Ta-Nb-Ni compound TaNbNi (Fddd), (100) facet, slab thickness = 3.8 Å / MACE-MPA-0 (machine-learned potential) / surface energy per unit area 2.31 J/m²
La2Zn5Sn (P21/m), neutral La interstitial, 32-atom cell, from the pure elements / DFT-PBEsol / E$_{form}$ 0.59 eV
SiN$_2$ (Pa$\bar{3}$), $\mathrm{Cu_{Si}}$, 1-in-8 replacement / DFT-r2SCAN / substitution energy E$_{sub}$ 5.54 eV
cesium scandium cobalt bromide (Cs$_2$ScCoBr$_6$) (P$\bar{3}$m1) / MACE-MPA-0+D3(BJ) (machine-learned potential) (remark: without LO-TO splitting) / highest Γ-point phonon frequency 231 cm⁻¹
calcium orthovanadate (Ca$_3$V$_2$O$_8$) (C2/m) / DFT (LDA) (remark: doubtful) / hole effective mass (harmonic mean over directions) 2.165 m_0
MoNb$_2$Se$_2$Te$_4$ (P3m1), $\mathrm{P_{Se}}$ (site 1 of 2), 1-in-8 replacement / DFT (LDA) (remark: doubtful: it includes the strain energy of another functional's geometry) / substitution energy E$_{sub}$ 1.04 eV
calcium bismuth sulfide (Ca$_2$BiS) (R$\bar{3}$m), (11$\bar{2}$0) facet, slab thickness = 6.0 Å / DFT (LDA) (remark: doubtful) / density of states within about 0.2 eV of the Fermi energy 0.471 states/eV per atom
Ta-W compound Ta$_2$W (P$\bar{3}$m1), (10$\bar{1}$1) facet, slab thickness = 9.2 Å / DFT (LDA) / theoretical band gap E$_g$ 0.00 eV
lithium iron aluminum oxide (LiFeAl$_2$O$_6$) (C2/m), $\mathrm{Ru_{Fe}}$, 1-in-5 replacement / PBEsol+U (remark: not the ground state) / cell spin magnetic moment 15 Bohr magnetons / largest on-site spin moment 2.899 Bohr magnetons
magnesium gold carbide (Mg$_7$AuC$_{12}$) (P1), dopants close together / DFT-PBEsol / E$_{int}$ of the pair (< 0 for attraction) -0.454 eV
barium cobalt oxide (BaCoO$_2$) (P3$_1$21), (10$\bar{1}$0) facet, slab thickness = 16.4 Å / DFT-r2SCAN / valence band maximum below the vacuum level 2.74 eV
Sr-Ni-Ga compound SrNi$_4$Ga$_2$ (I4/mcm) / DFT-PBEsol / formation energy per atom -0.33 eV/atom
LiRh4GaO8 (F-43m), neutral Ga-on-Rh antisite, 56-atom cell, from the pure elements / BLYP (remark: doubtful: it includes the strain energy of another functional's geometry) / E$_{form}$ -2.62 eV
Pt-Au-Ag compound PtAuAg$_2$ (Pmm2) / DFT-r2SCAN / density of states within about 0.4 eV of the Fermi energy 0.342 states/eV per atom
A15 RhCr$_3$, $\mathrm{Y_{Rh}}$, 12.5% Y substitution / DFT-PBEsol / density of states within about 0.4 eV of the Fermi energy 1.346 states/eV per atom
monoclinic In2GaAlN2P2 (No. 6) / DFT-PBEsol / ΔH$_{mix}$ relative to Ga$_3$AlN$_2$P$_2$ (R3m) and In$_3$AlN$_2$P$_2$ (R3m) -11.59 meV per atom